DFT results

When Nb2ScB4 (0 1 0) [Immm, #71] (5.0 Å film) is calculated with HSE06, the theoretical Eg is 0.00 eV.